Computed values

compound & space group & method & result \\
\hline
Ge3N4 & P31c & Boltzmann equation in r2SCAN & off-diagonal share of the lattice thermal conductivity at 300 K from r2SCAN Boltzmann transport 0.87 %; κph anisotropy ratio (max/min, 300 K, r2SCAN-BTE) 1.53; lattice thermal conductivity along the least conductive direction at 300 K (r2SCAN) 38.6 W/m-K; mean fractional phonon linewidth at T = 300 K from r²SCAN Boltzmann transport calculations 0.21 %; orientation-averaged phonon thermal conductivity at 300 K from r²SCAN Boltzmann transport calculations 45.49 W/m-K \\
MoB₂S₄ & R3̄m, no. 166 & Boltzmann equation in r2SCAN+rVV10 & off-diagonal share of the lattice thermal conductivity at 300 K from r2SCAN Boltzmann transport 0.00 %; mean relative phonon linewidth at 300 K (dispersion-corrected r2SCAN) 0.2 %; orientation-averaged phonon thermal conductivity at 300 K from r²SCAN Boltzmann transport calculations 93.42 W/m-K \\